Task: estimate the DFT (LDA) result for In2BiS in R-3m.
Answer: energy of formation -0.23 eV per atom

Q: What does WC give for Rb3TcO4 in I-42m (-1% uniaxial strain along [100])?
A: The mean electron mass is 1.45 electron masses.

Task: estimate the rVV10 result for C32H16B2Co2O8 in P-1 (+3.6% [100] uniaxial strain, lateral dimensions fixed) (remark: doubtful: the result may have an error that comes from the set-up or the analysis).
Answer: longest distance from C to its first shell of neighbours 1.549 Å

Q: What does DFT-HSE06 give for TiSr2Ba2GeS8 in Pm (lattice fixed to that of Ba2Sr2PbGeS8)?
A: The mean distance to the nearest neighbour is 2.479 Å and the mean distance from the Ti site to its 4 nearest neighbours is 2.245 Å.

Task: estimate the DFT-r2SCAN result for FeV15 in Cmmm.
Answer: lattice constant a 5.926 Å, lattice constant b 8.357 Å, lattice constant c 8.410 Å, density 6.538 g/cm³, mean distance to the nearest neighbour 2.543 Å and shortest distance from V to its first shell of neighbours 2.510 Å

Task: estimate the DFT-r2SCAN result for AlFeMn7Ta3 in P3m1.
Answer: density of states within about 0.4 eV of the Fermi level 0.860 states/eV per atom, spin polarisation near the Fermi level 28.10 % and largest spin moment on one atom 1.908 μB

Q: What does DFT-r2SCAN give for IrLa6O12 in R-3 (+1% biaxial strain parallel to (0001))?
A: The onset of strong absorption (10 per μm) is 1.787 eV, the reflectance at 589 nm is 24.73 %, the refractive index at 589 nm is 2.584, the extinction coefficient at 589 nm is 0.942, the refractive index at 193 nm is 2.411 and the extinction coefficient at 193 nm is 0.911.

Q: What does r²SCAN+rVV10 give for RuLaGe in P4/nmm?
A: The volume is 21.8 Å³ per atom.

Task: estimate the DFT-r2SCAN result for Cu2AuFrS2 in C2/m.
Answer: volume 29.2 Å³ per atom

Q: What does SCAN give for CuZrGe2 in P4/nmm?
A: The density of states within about 0.2 eV of the Fermi level is 0.395 states/eV per atom.

Task: estimate the DFT-HSE06 result for NaCdF3 in R3c (on the lattice of NaHgF3).
Answer: theoretical band gap 5.43 eV

Task: estimate the DFT-PBEsol result for TaB2 in R-3m.
Answer: density of states within about 0.2 eV of the Fermi level 0.108 states/eV per atom